First-principles data

[r2SCAN+rVV10] NdTeCl in P4/nmm, at 600 K: lattice thermal conductivity within one 100 nm grain (a) = 2.1 W/(m K), lattice thermal conductivity within one 100 nm grain (b) = 2.1 W/(m K), lattice thermal conductivity within one 100 nm grain (c) = 1.4 W/(m K)
[r2SCAN + SOC] BaPt(PO4)2 in No. 12, p-type carriers: Seebeck coefficient at 600 K (doping 1e+18 per cm³) = 745 μV/K, Seebeck coefficient at 600 K (doping 1e+19 per cm³) = 546 μV/K, Seebeck coefficient at 600 K (doping 1e+20 per cm³) = 348 μV/K, Seebeck coefficient at 600 K (doping 1e+21 per cm³) = 154 μV/K
[r2SCAN] Cd3O2S in No. 9: elastic constant (C46) = -10.1 GPa
[r2SCAN + SOC] Ca3HfZr2N6 in No. 12, n-type carriers (remark: The undoped crystal's own electrons and holes change the coefficient by 10 μV/K or more up to 10¹⁸ per cm³ at 900 K, and the second set's often at heavier doping and lower temperature too. Those values hang on the gap, and on giving electrons and holes the same relaxation time. r2SCAN usually makes a gap too narrow. HSE06 gives these bands a gap of 1.38 eV): highest power factor over relaxation time (300 K) = 10 ×10¹⁰ W/(m K² s), highest power factor over relaxation time (600 K) = 28 ×10¹⁰ W/(m K² s), highest power factor over relaxation time (900 K) = 51 ×10¹⁰ W/(m K² s)
[r2SCAN] orthorhombic lanthanum scandate: electron Frohlich coupling = 3.09, electron polaron binding = 222 meV, electron polaron mass = 2.7 m_e, mean longitudinal polar phonon = 69 meV
[r2SCAN+rVV10 and r2SCAN] beryllium bromide in No. 72: electron Frohlich coupling = 0.843, electron polaron binding = 56 meV, electron polaron mass = 0.63 m_e, hole Frohlich coupling = 2.07, hole polaron binding = 141 meV, mean longitudinal polar phonon = 66 meV
[r2SCAN + SOC] Y2RhSbO7 in Imma, electrons: Seebeck coefficient at 600 K (doping 1e+18 per cm³) = -603 μV/K, Seebeck coefficient at 600 K (doping 1e+19 per cm³) = -407 μV/K, Seebeck coefficient at 600 K (doping 1e+20 per cm³) = -228 μV/K, Seebeck coefficient at 600 K (doping 1e+21 per cm³) = -106 μV/K
[r2SCAN] Sr2BN2F in No. 62: band gap's slope at 300 K = -0.95 meV/K, band gap's zero point shift = -405 meV, band gap's shift at 300 K = -566 meV, band gap's change from 0 to 300 K = -161 meV, mean electronic permittivity = 3.40
[r2SCAN+U] NaDyNiWO6 in No. 4, calculated at 600 K: frequency below which heat is carried (50%) = 50 cm-1, frequency below which heat is carried (90%) = 162 cm-1
[r2SCAN+rVV10] MgHg2S3 in No. 36: isochoric specific heat at 298 K = 0.263 J/(g K)
[r2SCAN + SOC] arsenopyrite-type FeSbS, p-type carriers (remark: The undoped crystal's own electrons and holes change the coefficient by 10 μV/K or more up to 10¹⁸ per cm³ at 600 K and up to 10²⁰ at 900 K, and the second set's often at heavier doping and lower temperature too. Those values, of which some even have their sign reversed, hang on the gap, and on giving electrons and holes the same relaxation time. r2SCAN usually makes a gap too narrow): Seebeck coefficient at 600 K (doping 1e+18 per cm³) = 568 μV/K, Seebeck coefficient at 600 K (doping 1e+19 per cm³) = 602 μV/K, Seebeck coefficient at 600 K (doping 1e+20 per cm³) = 408 μV/K, Seebeck coefficient at 600 K (doping 1e+21 per cm³) = 216 μV/K
[HSE06 + SOC] Na2H4Te2O7 in No. 2, p-type carriers: Seebeck coefficient at 900 K (doping 1e+18 per cm³) = 794 μV/K, Seebeck coefficient at 900 K (doping 1e+19 per cm³) = 596 μV/K, Seebeck coefficient at 900 K (doping 1e+20 per cm³) = 397 μV/K, Seebeck coefficient at 900 K (doping 1e+21 per cm³) = 199 μV/K